First-principles data

PET-MAD-S 1.6 (machine-learned potential) predicts that CoNiGeSi (Pmc2$_1$, orthorhombic) (+1.5% axial strain in the [100] direction) has a total energy per atom referenced to zero strain of 0.872 meV atom⁻¹ and an axial stress under uniaxial loading (tensile positive) of 1.530 GPa.
MACE-MPA-0 (machine-learned potential) predicts that CSi$_3$ (P$\bar{4}$m2, tetragonal) (remark: doubtful: it relaxed to a cell whose proportions differ from the given one's by over 8%) has a volume per atom of 14.4 Å³ per atom.
RPBE predicts that Ag$_2$CuO$_2$ (R$\bar{3}$m, rhombohedral) has an electronic density of states near the Fermi level (within about 0.2 eV) of 0.812 states/eV per atom.
GGA-PBEsol predicts that KErH$_2$ (P$\bar{3}$m1, trigonal) has a lowest optical phonon frequency at Γ (imaginary shown as negative) of -42.03 cm^-1.